Computed values

rev-vdW-DF2 gives surface scission of the Co–CH<sub>3</sub>CH(CH<sub>3</sub>)NC(CH<sub>3</sub>)NC(CH<sub>3</sub>)CH<sub>3</sub> bond, Co(CH<sub>3</sub>CH(CH<sub>3</sub>)NC(CH<sub>3</sub>)NC(CH<sub>3</sub>)CH<sub>3</sub>)* → Co* + CH<sub>3</sub>CH(CH<sub>3</sub>)NC(CH<sub>3</sub>)NC(CH<sub>3</sub>)CH<sub>3</sub>*, on CoSi(100) with mixed Co/Si termination (remark: this method missed its lab check; the path may rise further; only an estimate, as no saddle converged) an activation barrier from the adsorbed reactant of 1.04 eV.

r2SCAN+rVV10//rev-vdW-DF2 predicts that solid C10H24Cl2GeN6 (SMILES CN(C)C(=[N][Ge]([Cl])([Cl])[N]=C(N(C)C)N(C)C)N(C)C) (molecular crystal, space group P21/c, 4 formula units per primitive cell) (remark: the same calculation in rev-vdW-DF2 missed its lab check on differences between like compounds; melting and decomposition are ignored) has a log10 of the vapor pressure in Pa (25 °C) of -6.3, a log10 of the vapor pressure in Pa (125 °C) of -0.2, a log10 of the vapor pressure in Pa (175 °C) of 1.8, a log10 of the vapor pressure in Pa (225 °C) of 3.4 and a sublimation temperature at a vapor pressure of 1 Torr of 458 K.

ωB97M-V/SMD//B3LYP-D4 with 12 explicit outer waters predicts that the reaction [Zr(H<sub>3</sub>SiO<sub>4</sub>)(OH)(H<sub>2</sub>O)<sub>6</sub>]²⁺ ⇌ [Zr(H<sub>3</sub>SiO<sub>4</sub>)(OH)<sub>2</sub>(H<sub>2</sub>O)<sub>3</sub>]⁺ + 2 H<sub>2</sub>O + H⁺ in aqueous solution (ligand, in any protonation state: silicate) (remark: this method missed its lab check; the method's mean absolute error on like measurements is 1.6 log units) has a pKa at 25 °C of 3.9 and a standard Gibbs energy of reaction at 25 °C of 22.1 kJ/mol.

PBEsol ΔSCF on r2SCAN+rVV10 geometries predicts that an In atom (in C2H6In; bonded to 2 C, and to 2 O of the surface) of the adsorbed product of the step O-H* + InMe3 → O-InMe2* + CH4 on (111) facet of In<sub>2</sub>O<sub>3</sub> in the bixbyite structure, hydroxylated to 3.4 bridging OH per nm² (surface concentration Γ = 0.56 nm⁻²) (remark: its lab check passed, but had no case like this; the product may have lower forms) has a core-level In 3d5/2 binding-energy shift (relative to the substrate's own line) of 0.55 eV.